| compound | space group | case | method | result |
|---|---|---|---|---|
| monoclinic Mg2CdSe3 | Cc | - | PBEsol | highest zone-centre vibration of the computed cell 293.0 cm⁻¹ |
| tetragonal CdSiN2 | I-42d | - | PET-OMat-S (machine-learned potential) | formation energy -0.60 eV/atom |
| monoclinic GaAl3P3Sb | Cm | -2% [010] uniaxial strain | GFN1-xTB (tight binding) | volume 22.2 Å³/atom |
| cubic Mn6Zn2CN | Fm-3m | - | HISS | computed band gap 0.00 eV |
| monoclinic K3Tl2InO6 | C2/m | - | r2SCAN+D3(BJ)-ATM | computed band gap 1.66 eV |
| Pd4AgAu3 | R-3m | - | EAM (force field) | shear modulus (Hill average) 38.20 GPa; Young's modulus (Hill average) 106.7 GPa; elastic constant C11 233.2 GPa; elastic constant C12 144.4 GPa; elastic constant C13 136.4 GPa; elastic constant C33 248.8 GPa |
| monoclinic Ca2SnI6 | C2/m | - | rVV10 | hole mass (harmonic mean over directions) 0.876 m_e; shear modulus (Hill average) 7.48 GPa; Young's modulus (Hill average) 19.46 GPa; Poisson's ratio (Hill average) 0.301 |
| monoclinic ZnAl3 | C2/m | - | HSE06 | volume 16.1 Å³/atom |